Computed values

With PET-OMAD-S (machine-learned potential), we obtain for YScO4 (Cm) (at 3 GPa) (remark: without LO-TO splitting) a highest optical phonon frequency at Γ of 907 cm⁻¹.